When Hf3BN2 (#63) is calculated with GGA-PBEsol, the modulus of elasticity in shear is 157 GPa and the E-modulus is 390 GPa. We ran r²SCAN on LiBeN (#14) and found that its modulus of elasticity in shear is 71 GPa and its E-modulus is 171 GPa. When InTa2Se4 (Imm2) is calculated with r²SCAN+rVV10, the modulus of elasticity in shear is 27 GPa and the E-modulus is 69 GPa. We ran r²SCAN on Li3Sc2 (#139) and found that its modulus of elasticity in shear is 15 GPa and its E-modulus is 39 GPa. We ran r²SCAN on CuMg2InSe4 (Cm) and found that its modulus of elasticity in shear is 19 GPa and its E-modulus is 51 GPa. When PrNdCo4 (#47) is calculated with r²SCAN, the modulus of elasticity in shear is 42 GPa and the E-modulus is 111 GPa. When pyrochlore Y2Ge2O7 is calculated with r²SCAN+U, the modulus of elasticity in shear is 124 GPa and the E-modulus is 312 GPa. When 4H-BaMnO3 is calculated with r²SCAN+U, the modulus of elasticity in shear is 83 GPa and the E-modulus is 206 GPa. When MgZn2Se3 (#9) is calculated with r²SCAN+rVV10, the modulus of elasticity in shear is 24 GPa and the E-modulus is 64 GPa. When V2RhC (#194) is calculated with r²SCAN, the modulus of elasticity in shear is 112 GPa and the E-modulus is 294 GPa. When Th3IrSe2 (#71) is calculated with r²SCAN, the modulus of elasticity in shear is 38 GPa and the E-modulus is 99 GPa. We ran r²SCAN on NaReO4 (I41/a) and found that its modulus of elasticity in shear is 16 GPa and its E-modulus is 41 GPa. We ran r²SCAN on LaMgCu2 (#194) and found that its modulus of elasticity in shear is 24 GPa and its E-modulus is 62 GPa. When Al4SiO8 (#2) is calculated with r²SCAN, the modulus of elasticity in shear is 102 GPa and the E-modulus is 258 GPa. We ran GGA-PBEsol on Heusler LiAg2Sn and found that its modulus of elasticity in shear is 22 GPa and its E-modulus is 59 GPa. When Al2Ge2O7 (C2/c) is calculated with r²SCAN, the modulus of elasticity in shear is 67 GPa and the E-modulus is 171 GPa. We ran r²SCAN on Sc3AuN (#74) and found that its modulus of elasticity in shear is 62 GPa and its E-modulus is 159 GPa. When RaS (Fm-3m) is calculated with r²SCAN+rVV10, the modulus of elasticity in shear is 23 GPa and the E-modulus is 59 GPa. We ran GGA-PBEsol on DyB2C2 (#127) and found that its modulus of elasticity in shear is 137 GPa and its E-modulus is 332 GPa. We ran r²SCAN on antiperovskite Li3OCl and found that its modulus of elasticity in shear is 44 GPa and its E-modulus is 104 GPa. We ran r²SCAN on Mg2GeO4 (#12) and found that its modulus of elasticity in shear is 57 GPa and its E-modulus is 153 GPa. As measured, Mg2GeO4 (spinel, Fd-3m) has a shear modulus of 110 GPa (single crystal, 298 K). When AgMgInTe3 (#8) is calculated with r²SCAN, the modulus of elasticity in shear is 13 GPa and the E-modulus is 36 GPa. When Zn2SnGeP4 (I-4) is calculated with r²SCAN, the modulus of elasticity in shear is 49 GPa and the E-modulus is 121 GPa. We ran r²SCAN on ScCoRu (Imma) and found that its modulus of elasticity in shear is 53 GPa and its E-modulus is 144 GPa. When TlHo5Te4 (I4/m) is calculated with r²SCAN, the modulus of elasticity in shear is 36 GPa and the E-modulus is 90 GPa. We ran r²SCAN on chalcopyrite CuGaTe2 and found that its modulus of elasticity in shear is 28 GPa and its E-modulus is 72 GPa. As measured, it has a Young's modulus of 60.4 GPa (chalcopyrite, ultrasound). We ran r²SCAN on AgCd2BS4 (Pmn21) and found that its modulus of elasticity in shear is 24 GPa and its E-modulus is 63 GPa. We ran r²SCAN+rVV10 on Tl3BSe2S (#11) and found that its modulus of elasticity in shear is 7 GPa and its E-modulus is 20 GPa. When RaY2O2 (I4/mmm) is calculated with r²SCAN+rVV10, the modulus of elasticity in shear is 18 GPa and the E-modulus is 47 GPa. When Ca3Ge2O7 (#36) is calculated with r²SCAN, the modulus of elasticity in shear is 88 GPa and the E-modulus is 224 GPa. We ran r²SCAN on Al6Ge5 (#167) and found that its modulus of elasticity in shear is 50 GPa and its E-modulus is 123 GPa. We ran r²SCAN on RuMo2Se4 (P-1) and found that its modulus of elasticity in shear is 31 GPa and its E-modulus is 77 GPa.